Calculated properties

r2SCAN-D4/SMD//B3LYP-D4 run on aqueous cleavage of the Si-O bond of Si-OH at a corner of the cage Si4O6, whose other corners bear H (a cluster model of SiO2) by F⁻, 1 M etchant, 3 more waters treated explicitly, associative channel (remark: this method missed its lab check) finished: Gibbs free energy of the intermediate (adduct) relative to the separated reactants at 25 °C = -4.8 kJ mol⁻¹, ΔG_TS2 (Si-O breaking + H transfer, T = 25 °C, relative to the free reactants) = 100.3 kJ mol⁻¹, free energy of the product complex with respect to the isolated reactants at 25 °C = 97.1 kJ mol⁻¹
LC-ωPBE-D3(BJ)/SMD//B3LYP-D4 run on the aqueous cleavage of the Si-O bond of SiH-O at a corner of the cage Si4O6, whose other corners bear H (a cluster model of hydrogen silsesquioxane) by H3PO4, 3 further explicit waters, etchant at 1 mol/L, associative path (remark: this method missed its lab check) finished: Gibbs free energy of the intermediate (adduct) relative to the separated reactants at 25 °C = 23.9 kJ mol⁻¹
PBE0-D3(BJ)/SMD//B3LYP-D4 run on aqueous-phase scission of the yttrium–oxygen bond in YCl2(H2O)-OY(OH)2(H2O) (a molecular model for Y2O3) by HF, 3 additional explicit waters, etchant concentration 1 mol/L, via initial coordination of the entering group to the metal (remark: this method missed its lab check; includes the metal's uptake of water; the metal may hold too few waters; forms with a further bridge, which can be much lower, were left out) finished: G(intermediate) − G(separated reactants) at 25 °C (bond intact, new non-aqua ligand on the metal) = -127.0 kJ mol⁻¹, Gibbs energy at 25 °C of the second transition state, where the yttrium–oxygen bond breaks, referenced to infinitely separated reactants = -84.5 kJ mol⁻¹, free energy of the product complex with respect to the isolated reactants at 25 °C = -100.0 kJ mol⁻¹
DLPNO-CCSD(T)/CBS//B3LYP-D4 plus ωB97M-V/SMD solvation run on Si-Si cleavage reaction between F⁻(aq) and the SiH2(SiH3)-SiH3 cluster model of silicon, no additional explicit H2O molecules, 1 mol/L etchant, associative route (remark: this method missed its lab check; with so few waters the separated reactants lie too high, so the etchant seems too reactive) finished: Gibbs free energy of the intermediate (adduct) relative to the separated reactants at 25 °C = -22.1 kJ mol⁻¹, free energy of the product complex with respect to the isolated reactants at 25 °C = 19.3 kJ mol⁻¹